First-principles data

Task: estimate the r²SCAN result for GeNb9O9Br20F (Cm, #8).
Answer: bulk elastic modulus 18 GPa

Task: estimate the HSE06+D3, of the electrons alone, at long wavelengths result for scandium monoantimonide (F-43m, #216).
Answer: birefringence 0.000 and refractive index n 2.798

Task: estimate the the Bethe-Salpeter equation (on r2SCAN's bands) result for K11In(PO4)4 (P1, #1).
Answer: BSE-calculated electron–hole binding energy of the lowest-lying spin-singlet exciton 1.329 eV, E(S1) − E(T1) 1557.5 meV, oscillator strength of the first bright exciton along its strongest polarization direction 3.2 per nm³, total oscillator strength of the lowest bright exciton 1.07 per nm³, splitting between the lowest singlet and the first non-dark singlet 0.000 meV and first bright exciton energy above S1 0.000 meV

Q: What does r2SCANh give for Rb2LiTaO4 (Pca21, #29)?
A: The calculated band gap is 5.65 eV.

Q: What does r²SCAN give for AgCuIn2S4 (I-4)?
A: The ρ is 4.81 g/cc, the E_hull (compound itself excluded from the hull) is 6 meV/atom and the cohesive energy Ec is 3.52 eV per atom.

Q: What does r2SCAN+rVV10 give for NH4In4I5 (P-4, #81)?
A: The ρ is 4.99 g/cc and the cohesive energy Ec is 2.76 eV per atom.

Q: What does strained cells' levels (r2SCAN, without spin-orbit coupling) give for cadmium(II) telluride (P6422, #181)?
A: The valence-band deformation potential is 2.1 eV.

Task: estimate the r²SCAN result for a Ga3O4(20-1) slab (C2/m, #12) (alternative slab cut).
Answer: surface energy 0.73 J m⁻²

Task: estimate the HSE06 result for AlPTe4 (P-42c, #112).
Answer: calculated band gap 1.03 eV

Q: What does HSE06 give for ZnTiO3 (Ima2)?
A: The calculated band gap is 3.44 eV.
Measurements on ZnTiO3 (R-3) find a band gap of 3.1 eV.

Task: estimate the r²SCAN result for an orthorhombic perovskite CeMnO3(021) slab.
Answer: surface energy 1.21 J m⁻²

Q: What does LDA give for CaCoB4 (Cmmm, #65)?
A: The magnetic moment per atom is 0.00 μ_B/atom.